Computed values

formula	space group	theory	plasma frequency ωp [eV]	root mean square (RMS) electron velocity on the Fermi surface [×10⁵ m/s]	electrical resistivity times electron MFP [×10⁻¹⁶ Ω m²]	plasma frequency along the direction where it is lowest [eV]	maximum plasma frequency [eV]	product of resistivity and electron mean free path along the most favourable axis [×10⁻¹⁶ Ω m²]
Hf4N3S	P63/mmc	r2SCAN	4.49	5.36	13.9	3.47	4.92	11.7
Sr4PtCu3	Pmm2	r2SCAN	3.54	5.45	22.7	2.36	4.50	14.4